First-principles data

| formula | symmetry | case | functional | result |
|---|---|---|---|---|
| Al3Zr2 | Fdd2 | W at the Zr position (WZr), on 1 of 12 sublattice sites | r²SCAN | lattice constant a 9.536 Å; lattice parameter b 13.81 Å; unit-cell parameter c 5.528 Å; mean dopant-site bond length (CN = 13) 3.013 Å; change in average atomic volume -2.217 % |
| FrTlCl3 | Fm-3m | - | HSE06 | lattice constant a 11.30 Å; ρ_calc 4.908 g/cc; average nearest-neighbour interatomic distance 2.926 Å; min. internuclear distance 2.599 Å |
| Bi3Se4 | R-3m | Mg substituting for Bi (site 1 of 2), 1 in 12 | r²SCAN+D3(BJ) | lattice constant a 4.258 Å; unit-cell parameter c 38.10 Å; mean dopant-site bond length (CN = 6) 2.796 Å; change in average atomic volume -1.956 % |
| Pd6Cu5Ge | Immm | - | r²SCAN | lattice constant a 4.232 Å; lattice parameter b 6.007 Å; unit-cell parameter c 12.68 Å |
| Sr2GeO4 | P21/m | - | r²SCAN | lattice constant a 5.741 Å; lattice parameter b 5.863 Å; unit-cell parameter c 6.964 Å; ρ_calc 4.683 g/cc; average nearest-neighbour interatomic distance 1.969 Å; interaxial angle β in the conventional cell 109.3 degrees |
| wurtzite CdTe | P63mc | Si substituting for Te, 1 in 18 | r²SCAN | lattice constant a 4.591 Å; unit-cell parameter c 7.615 Å; mean dopant-site bond length (CN = 4) 2.583 Å; change in average atomic volume -1.513 % |
| Ni4PdCo3 | R3m | - | PBEsol | lattice constant a 2.508 Å; unit-cell parameter c 48.64 Å |
| CuK2Rb3P2 | R-3m | - | HSE06 | lattice constant a 5.763 Å; unit-cell parameter c 26.16 Å; ρ_calc 3.046 g/cc; average nearest-neighbour interatomic distance 2.990 Å; ⟨dNN⟩ for P 2.250 Å |